Calculated properties

crystal & symmetry & case & functional & remark & result \\
\hline
Ti2N & P42/mnm & Ga migration by the vacancy mechanism, on Ti's site, paired with a vacancy of Ti & optB86b-vdW on r²SCAN geometries & not checked against measurements; activation energies built on it missed their lab check & migration energy along [001] 2.27 eV; upper bound on the migration barrier for three-dimensional diffusion 2.38 eV; energy of the highest solute–vacancy exchange transition state above the lowest-energy solute–vacancy pair 2.27 eV \\
ruthenium monoaluminide (RuAl) & No. 221 & iridium diffusion by exchange with a vacancy, Al-site substitutional–vacancy pair, vacancy also on the Al site & RPBE on r²SCAN geometries & not checked against measurements; an upper bound; activation energies built on it missed their lab check & E$_{m}$ (3D) 3.66 eV; energy of the highest solute–vacancy exchange transition state above the lowest-energy solute–vacancy pair 1.95 eV \\
dipalladium silicide (Pd$_{2}$Si) & No. 189 & rhenium diffusion by exchange with a vacancy, Pd-site substitutional–vacancy pair, vacancy also on the Pd site & RPBE on r²SCAN geometries & not checked against measurements; activation energies built on it missed their lab check & migration energy along [001] 1.40 eV; upper bound on the migration barrier for three-dimensional diffusion 1.64 eV; energy of the highest solute–vacancy exchange transition state above the lowest-energy solute–vacancy pair 1.40 eV \\
hafnium metal (Hf) & No. 194 & scandium diffusion by exchange with a vacancy, Hf-site substitutional–vacancy pair, vacancy also on the Hf site & PBEsol on r²SCAN geometries & not checked against measurements & E$_{m}$ (3D) 0.95 eV; energy of the highest solute–vacancy exchange transition state above the lowest-energy solute–vacancy pair 0.76 eV; binding energy of the solute–vacancy pair (positive values mean binding) 0.00 eV \\
elemental silver (Ag) & No. 225 & beryllium diffusion by exchange with a vacancy, Ag-site substitutional–vacancy pair, vacancy also on the Ag site & r²SCAN & not checked against measurements & E$_{m}$ (3D) 0.30 eV; energy of the highest solute–vacancy exchange transition state above the lowest-energy solute–vacancy pair 0.29 eV; binding energy of the solute–vacancy pair (positive values mean binding) 0.03 eV \\
zirconium (Zr) & No. 194 & lanthanum diffusion by exchange with a vacancy, Zr-site substitutional–vacancy pair, vacancy also on the Zr site & r²SCAN & not checked against measurements & E$_{m}$ (3D) 0.93 eV; energy of the highest solute–vacancy exchange transition state above the lowest-energy solute–vacancy pair 0.93 eV; binding energy of the solute–vacancy pair (positive values mean binding) 0.48 eV \\
Nb$_{4}$N$_{3}$ & No. 139 & lanthanum diffusion by exchange with a vacancy, Nb-site substitutional–vacancy pair, vacancy also on the Nb site & optB86b-vdW on r²SCAN geometries & not checked against measurements; activation energies built on it missed their lab check & in-plane migration barrier, (001) plane 3.26 eV; upper bound on the migration barrier for three-dimensional diffusion 4.54 eV; energy of the highest solute–vacancy exchange transition state above the lowest-energy solute–vacancy pair 3.08 eV \\
diffusion of the interstitial Cu along the Σ3 (111)[1-10] symmetric tilt grain boundary in rock-salt TiN & - & - & PBEsol & not checked against measurements & migration barrier along [1$\bar{1}$0] 0.74 eV; migration barrier along [11$\bar{2}$] 0.74 eV; migration barrier along the easiest direction, referenced to bulk -0.53 eV; migration barrier in the easiest direction minus the bulk's, plus the segregation energy -0.64 eV \\
Ru2Al3 & I4/mmm & Cu migration by the vacancy mechanism, on Al's site, paired with a vacancy of Al & RPBE on r²SCAN geometries & not checked against measurements; an upper bound; activation energies built on it missed their lab check & in-plane migration barrier, (001) plane 0.76 eV; upper bound on the migration barrier for three-dimensional diffusion 2.26 eV; energy of the highest solute–vacancy exchange transition state above the lowest-energy solute–vacancy pair 0.29 eV \\
diffusion of the pair of substitutional Mg and a vacancy on Ni sites along the Σ5 (310)[001] symmetric tilt grain boundary in CsCl-type NiAl & - & - & r²SCAN & not checked against measurements; a lower path may exist & migration barrier along [001] 2.23 eV \\
molybdenum hemicarbide (Mo$_{2}$C) & No. 60 & zinc diffusion by exchange with a vacancy, Mo-site substitution plus Mo vacancy, a < c < b cell convention & PBEsol on r²SCAN geometries & not checked against measurements; activation energies built on it missed their lab check & migration energy along [001] 2.87 eV; upper bound on the migration barrier for three-dimensional diffusion 2.94 eV; energy of the highest solute–vacancy exchange transition state above the lowest-energy solute–vacancy pair 2.76 eV \\
VN & P-6m2 & Ga migration by the vacancy mechanism, on N's site, paired with a vacancy of N & r²SCAN & not checked against measurements; a structure wasn't relaxed in its final electronic state; an upper bound; activation energies built on it missed their lab check & in-plane migration barrier, (001) plane 3.39 eV; upper bound on the migration barrier for three-dimensional diffusion 4.40 eV; energy of the highest solute–vacancy exchange transition state above the lowest-energy solute–vacancy pair 1.02 eV \\
diffusion of the pair of substitutional B and a vacancy on Si sites along the Σ5 (310)[001] symmetric tilt grain boundary in fluorite NiSi2 & - & - & RPBE & not checked against measurements; a path might leave an antisite behind; a lower path may exist & migration barrier along [1$\bar{3}$0] 1.53 eV \\
anatase titania & - & zinc diffusing interstitially, path: the lowest for long-range travel, charge +2 & r²SCAN & not checked against measurements & diffusion energy barrier 0.65 eV; pressure derivative of the migration barrier, dE_m/dP 2.2 Å3; dE_m/dε for in-plane biaxial strain, (001) plane (ε > 0 in tension) 60 meV/%; smallest signed change in migration barrier per unit tensile strain over all orientations, uniaxial stress along [100] -56 meV/%; largest (most positive) strain coefficient of the migration energy among orientations, under uniaxial tension along [100] 105 meV/% \\
V2AlC & P63/mmc & Pd migration by the interstitial mechanism & optB86b-vdW on r²SCAN geometries & not checked against measurements & in-plane migration barrier, (001) plane 0.41 eV; upper bound on the migration barrier for three-dimensional diffusion 9.06 eV; dissolution energy of Pd at the rate-limiting saddle point (reference: bulk palladium) 2.36 eV \\
zinc-blende boron nitride & - & diffusion of boron-site hafnium via boron vacancies, path: the lowest for long-range travel, charge -2 & r²SCAN & not checked against measurements & diffusion energy barrier 5.13 eV; pressure derivative of the migration barrier, dE_m/dP 1.2 Å3; dE_m/dε for in-plane biaxial strain, (001) plane (ε > 0 in tension, min. over orientations) -155 meV/%; strain derivative of the migration barrier for biaxial strain in the (001) plane (tensile positive), maximum over orientations 174 meV/%; smallest signed change in migration barrier per unit tensile strain over all orientations, uniaxial stress along [110] -233 meV/%; largest (most positive) strain coefficient of the migration energy among orientations, under uniaxial tension along [110] 218 meV/% \\
AlOs & No. 221 & osmium vacancy hopping, native-atom diffusion, not impurity diffusion & RPBE on r²SCAN geometries & not checked against measurements; an upper bound; activation energies built on it missed their lab check & E$_{m}$ (3D) 2.72 eV \\
Al$_{3}$Ni$_{2}$ & No. 164 & lithium diffusion by exchange with a vacancy, Ni-site substitutional–vacancy pair, vacancy also on the Ni site & PBEsol on r²SCAN geometries & not checked against measurements; the whole cell distorts, so it may depend on the cell's size; activation energies built on it missed their lab check & E$_{m}$ (3D) 2.50 eV; energy of the highest solute–vacancy exchange transition state above the lowest-energy solute–vacancy pair 1.40 eV \\
cubic yttrium(III) oxide & - & palladium diffusing interstitially, path: the lowest for long-range travel, charge 0 & HSE06 & not checked against measurements & diffusion energy barrier 0.40 eV \\
niobium(IV) carbide (NbC) & No. 225 & silicon diffusing interstitially & r²SCAN & not checked against measurements & E$_{m}$ (3D) 3.04 eV; dissolution energy of Si at the rate-limiting saddle point (reference: bulk silicon) 9.08 eV \\
diffusion of the pair of substitutional S and a vacancy on Cu sites along the Σ5 (310)[001] symmetric tilt grain boundary in θ-CuAl2 & - & - & PBEsol & not checked against measurements; the defect's lowest form includes an antisite, and might come apart; a lower path may exist & migration barrier along [001] 1.36 eV \\
hexagonal lanthanum(III) oxide & - & tantalum diffusing interstitially, path: the lowest for long-range travel within one plane, charge +2 & r²SCAN & not checked against measurements & diffusion energy barrier 2.21 eV \\
diffusion of the pair of substitutional Ta and a vacancy on Ti sites along the (011) twin boundary in C54 TiSi2 & - & with a the shortest axis and c the longest & RPBE & not checked against measurements & migration barrier along [01$\bar{1}$] 3.94 eV \\
zinc-blende gallium(III) arsenide & - & chromium diffusing interstitially, path: the lowest for long-range travel, charge +1 & HSE06 & - & diffusion energy barrier 0.48 eV \\
hafnium mononitride (HfN) & No. 225 & indium diffusing interstitially & optB86b-vdW on r²SCAN geometries & not checked against measurements & E$_{m}$ (3D) 3.15 eV; dissolution energy of In at the rate-limiting saddle point (reference: bulk indium) 16.03 eV; ΔE (true interstitial − most stable form, on a host atom's site) 2.83 eV; migration barrier for purely interstitial diffusion, without occupying a host lattice site 0.32 eV \\
disilicon dinitride oxide (Si$_{2}$N$_{2}$O) & No. 36 & cobalt diffusing interstitially, path: the lowest for long-range travel along one line, charge 0 & HSE06 & not checked against measurements & diffusion energy barrier 0.53 eV \\
IrSi & Pnma & V migration by the interstitial mechanism, axes b < a < c & RPBE on r²SCAN geometries & not checked against measurements & E$_{m}$ (3D) 1.58 eV; dissolution energy of V at the rate-limiting saddle point (reference: bulk vanadium) 3.04 eV \\
ditantalum carbide (Ta$_{2}$C) & No. 164 & lithium diffusion by exchange with a vacancy, Ta-site substitutional–vacancy pair, vacancy also on the Ta site & optB86b-vdW on r²SCAN geometries & not checked against measurements; activation energies built on it missed their lab check & in-plane migration barrier, (001) plane 3.46 eV; upper bound on the migration barrier for three-dimensional diffusion 5.89 eV; energy of the highest solute–vacancy exchange transition state above the lowest-energy solute–vacancy pair 2.32 eV \\
diffusion of the pair of substitutional Si and a vacancy on Al sites along the Σ11 (113)[1-10] symmetric tilt grain boundary in L12 Al3Sc & - & - & PBEsol & not checked against measurements; a lower path may exist & migration barrier along [1$\bar{1}$0] 0.99 eV; migration barrier along [33$\bar{2}$] 1.22 eV; migration barrier along the easiest direction, referenced to bulk -0.07 eV; migration barrier in the easiest direction minus the bulk's, plus the segregation energy -0.19 eV \\
gold (Au) & No. 225 & sodium diffusion by exchange with a vacancy, Au-site substitutional–vacancy pair, vacancy also on the Au site & optB86b-vdW on r²SCAN geometries & not checked against measurements & E$_{m}$ (3D) 0.51 eV; energy of the highest solute–vacancy exchange transition state above the lowest-energy solute–vacancy pair 0.30 eV; binding energy of the solute–vacancy pair (positive values mean binding) 0.00 eV \\
RhSi & Pnma & Mn migration by the vacancy mechanism, on Rh's site, paired with a vacancy of Rh, axes b < a < c & r²SCAN & not checked against measurements; an upper bound; activation energies built on it missed their lab check & migration energy along [010] 3.02 eV; upper limit of the migration energy within the (001) plane 3.28 eV; upper bound on the migration barrier for three-dimensional diffusion 3.49 eV; energy of the highest solute–vacancy exchange transition state above the lowest-energy solute–vacancy pair 2.06 eV \\
MoN & Pnma & Re migration by the vacancy mechanism, on Mo's site, paired with a vacancy of Mo, axes b < c < a & r²SCAN & not checked against measurements; the perfect host can distort, which makes this less sure; activation energies built on it missed their lab check & migration energy along [100] 2.71 eV; upper bound on the migration barrier for three-dimensional diffusion 3.19 eV; energy of the highest solute–vacancy exchange transition state above the lowest-energy solute–vacancy pair 2.37 eV \\